Task: estimate the DFT-PBEsol result for the (11-20) surface of W₂TiSiC₄ [P3m1] (8.0 Å thick).
Answer: γ_surf 2.11 J m⁻²

Task: estimate the MACE-MPA-0 (machine-learned potential) result for the (11-20) surface of Nb₄B₂SnAs [P-6m2] (6.6 Å thick).
Answer: γ_surf 2.15 J m⁻²

Q: What does r²SCAN+rVV10 give for the (100) surface of MgCdSSe [Pmn2₁] (8.3 Å thick) (remark: doubtful: it includes the strain energy of another functional's geometry)?
A: The γ_surf is 0.54 J m⁻².

Task: estimate the DFT-PBEsol result for the (10-10) surface of Ti3MoAl2 [P-3m1] (7.7 Å film).
Answer: γ_surf 2.43 J m⁻²

Task: estimate the HISS result for the (100) surface of CdSn₄Se₅ [I4/m] (9.3 Å thick) (remark: doubtful: it includes the strain energy of another functional's geometry).
Answer: γ_surf 0.20 J m⁻²

Q: What does hybrid DFT (HSE06) give for the (110) surface of V₂Sn [I4/mmm] (6.9 Å thick) (remark: doubtful: it includes the strain energy of another functional's geometry)?
A: The γ_surf is 1.65 J m⁻².

Task: estimate the DFT (r2SCAN) result for the (001) surface of michenerite (PdBiTe) (6.6 Å thick).
Answer: γ_surf 0.42 J m⁻²

Task: estimate the DFT (LDA) result for the (010) surface of Ti3Ir [Immm] (6.6 Å film) (remark: doubtful: it includes the strain energy of another functional's geometry).
Answer: γ_surf 2.64 J m⁻²

Task: estimate the HSEsol result for the (100) surface of FePdNi₄ [C2/m] (15.1 Å thick) (remark: doubtful: it includes the strain energy of another functional's geometry).
Answer: γ_surf 2.13 J m⁻²

Q: What does hybrid DFT (HSE06) give for the (001) surface of Hf₂RuAu₆ [C2/m] (18.5 Å thick) (remark: doubtful: it includes the strain energy of another functional's geometry)?
A: The γ_surf is 1.45 J m⁻².

Q: What does TM give for the (100) surface of Li₂TlAsS₄ [I-42m] (16.5 Å thick) (remark: doubtful: it includes the strain energy of another functional's geometry)?
A: The γ_surf is 0.34 J m⁻².

Q: What does DFT (LDA) give for the (110) surface of Ti3Cu2 [I4/mmm] (8.7 Å film) (remark: doubtful: it includes the strain energy of another functional's geometry)?
A: The γ_surf is 1.98 J m⁻².

Q: What does hybrid DFT (HSE06) give for the (101) surface of Mg₄AlSn [P4/mmm] (15.4 Å thick) (remark: doubtful: it includes the strain energy of another functional's geometry)?
A: The γ_surf is 0.55 J m⁻².

Q: What does HISS give for the (001) surface of Cs2AgCl [Cmcm] (19.5 Å film) (remark: doubtful: it includes the strain energy of another functional's geometry)?
A: The γ_surf is 0.16 J m⁻².

Q: What does DFT (r2SCAN) give for the (10-10) surface of Sc₂SiTe [R-3m] (5.7 Å thick)?
A: The γ_surf is 1.20 J m⁻².

Experiment gives Co (phase not stated) a mean surface energy of 2.282 J/m² (high temperature, printed temperature unit doubtful).
Task: estimate the PET-OMat-S (machine-learned potential) result for the (0001) surface of Co [P6/mmm] (3.2 Å thick).
Answer: γ_surf 2.31 J m⁻²

Q: What does DFT-PBEsol give for the (101) surface of Pd₄AuCu [P4/mmm] (10.7 Å thick)?
A: The γ_surf is 1.81 J m⁻².

Q: What does r²SCAN+D3(BJ)-ATM give for the (11-20) surface of Ti₃AgS₆ [R-3] (5.8 Å thick)?
A: The γ_surf is 0.73 J m⁻².

Task: estimate the DFT (r2SCAN) result for the (010) surface of Cd₃Hg₂STe₄ [P1] (6.7 Å thick).
Answer: γ_surf 0.25 J m⁻²

Task: estimate the MACE-MPA-0 (machine-learned potential) result for the (101) surface of ScTi4In5 [P4/mmm] (11.9 Å film).
Answer: γ_surf 1.28 J m⁻²

Task: estimate the HISS result for the (010) surface of Fe₃Al₂ [Fdd2] (6.1 Å thick) (remark: doubtful: it includes the strain energy of another functional's geometry).
Answer: γ_surf 1.91 J m⁻²

Task: estimate the TM result for the (001) surface of KInS [Cmcm] (15.0 Å thick) (remark: doubtful: it includes the strain energy of another functional's geometry).
Answer: γ_surf 0.25 J m⁻²

Task: estimate the hybrid DFT (HSE06) result for the (010) surface of Pd4CuSn [C2/m] (17.2 Å film) (remark: doubtful: it includes the strain energy of another functional's geometry).
Answer: γ_surf 1.34 J m⁻²

Q: What does SevenNet-l3i5 (machine-learned potential) give for the (001) surface of MgSnGe₂O₆ [C2/c] (8.0 Å thick)?
A: The γ_surf is 0.79 J m⁻².

Q: What does DFT-PBEsol give for the (10-10) surface of LaPt2Ga [P63/mmc] (15.2 Å film)?
A: The γ_surf is 1.72 J m⁻².

Q: What does MACE-MPA-0 (machine-learned potential) give for the (100) surface of WRu₃ [I4/mmm] (7.6 Å thick)?
A: The γ_surf is 2.85 J m⁻².

Task: estimate the DFT-PBEsol result for the (100) surface of Mg2Zn3S5 [I-4m2] (5.8 Å film).
Answer: γ_surf 0.60 J m⁻²

Task: estimate the hybrid DFT (HSE06) result for the (100) surface of TiGeO₄ [I-4m2] (3.7 Å thick).
Answer: γ_surf 0.64 J m⁻²

Q: What does hybrid DFT (HSE06) give for the (001) surface of orthorhombic YAlO₃ (5.2 Å thick)?
A: The γ_surf is 1.44 J m⁻².

Q: What does HISS give for the (100) surface of MnFe₇ [I4/mmm] (7.9 Å thick) (remark: doubtful: it includes the strain energy of another functional's geometry)?
A: The γ_surf is 1.93 J m⁻².

Q: What does DFT (r2SCAN) give for the (001) surface of PuSi [Pnma] (5.6 Å thick) (remark: doubtful: it includes the strain energy of another functional's geometry)?
A: The γ_surf is 1.33 J m⁻².

Q: What does hybrid DFT (HSE06) give for the (100) surface of ThIrSi3 [I4mm] (4.2 Å film) (remark: doubtful: it includes the strain energy of another functional's geometry)?
A: The γ_surf is 1.54 J m⁻².